Calculated properties

ordered W₀.₂₅Mo₀.₇₅O₃ (Pm) | DFT-PBE (remark: doubtful: it includes the strain energy of another functional's geometry) | enthalpy of formation: -1.9 eV/atom
ordered InP₀.₈₇₅As₀.₁₂₅ (Cm) | r²SCAN+rVV10 (remark: doubtful: it includes the strain energy of another functional's geometry) | enthalpy of formation: -0.3 eV/atom
CaO₆SnTi₂ (P4/mmm) | DFT-PBEsol | enthalpy of formation: -2.7 eV/atom
IrMoO₅ (Amm2) | LAK (remark: doubtful: it includes the strain energy of another functional's geometry) | enthalpy of formation: -1.5 eV/atom